DFT results

Q: What does PBEsol give for a (321)-oriented Al$_4$Nb$_2$Sc surface in I4/mmm, #139?
A: The surface energy per unit area is 2.07 J/m^2.

Task: estimate the r2SCAN result for a (201)-oriented Rh$_3$SrSb$_2$ surface in C2/m, #12.
Answer: surface energy per unit area 1.17 J/m^2

Task: estimate the r²SCAN+rVV10 result for a (21$\bar{3}$0)-oriented Ta$_5$Ge$_3$B surface in P6$_3$/mcm, #193.
Answer: surface energy per unit area 2.40 J/m^2

Q: What does r2SCAN give for a (02$\bar{2}$1)-oriented Fe$_8$MnHf$_3$ surface in R3m, #160?
A: The surface energy per unit area is 2.61 J/m^2.